DFT results

At the HISS level, SnAl$_{2}$ZnO$_{6}$ [R3] shows a calculated max. energy gap near E$_{F}$ of 5.919 eV and a calculated HOMO-LUMO energy gap ΔE$_{HL}$ of 5.919 eV.